Simulation summary

InGaS2 [P-6m2], neutral Ga-on-In antisite, 32-atom cell, from the pure elements by PBE+D3(BJ) -> formation energy -0.30 eV
MgSnPbBr6 [P312] by GGA-PBE (remark: doubtful: it includes the strain energy of another functional's geometry) -> energy of mixing from MgSn2Br6 and MgPb2Br6 in the P-31m structure 0.013 meV/atom
InPS₄ [I-4], neutral indium monovacancy (V_In), 30-atom cell, chemical potentials of the pure elements by MACE-MPA-0 (machine-learned potential) -> formation energy 3.70 eV
cubic antiperovskite Ba₃NBi, carbon-on-nitrogen substitution (C_N), 25% C substitution by PBE+D4 (remark: doubtful) -> largest spin moment on one atom 0.256 μB
InGaAlAs₃, slab model of the (010) surface, approximately 10 Å in thickness, {100}-oriented in the parent tetragonal frame, antimony in place of the outermost arsenic by HSE06@PBE -> electron affinity 3.83 eV
Si₄GeC₃ [P-43m], boron-on-germanium substitution (B_Ge), site fraction 1/4 by RPBE -> density of states within about 0.4 eV of the Fermi level 0.178 states/eV per atom
HfZrSi2, (100) film, about 11 Å thick (on the ordered crystal's own axes) by GGA-PBE -> lattice constant a 3.801 Å, lattice constant b 6.960 Å, mean distance to the nearest neighbour 2.623 Å, height between the outermost atoms 9.098 Å
Cd5ZnS5Se [P2], Cl substituting for S (site 2 of 3), 1 in 10 by SevenNet-l3i5 (machine-learned potential) -> substitution energy -0.29 eV
TaV₂C₃ [P-62c] by PET-OMat-S (machine-learned potential) -> volume 10.0 Å³ per atom
wurtzite ZnO [P63mc], (10-10) surface, 8.5 Å film by HSE06@PBE -> calculated smallest direct gap 2.618 eV; vs experiment: bulk ZnO (hexagonal, P63mc): band gap 3.3 eV
CdMnS₂ [R3m], indium-on-manganese substitution (In_Mn), 14.3% In substitution by GGA-PBEsol -> lattice constant a 4.050 Å, lattice constant c 19.48 Å, mean distance from the doped site to its 4 nearest neighbours 2.580 Å, change in volume per atom 0.957 %
Hf3ZrN4 [Imm2] by SevenNet-0 (machine-learned potential) -> lowest optical phonon at the zone centre (negative if imaginary) 103.6 cm⁻¹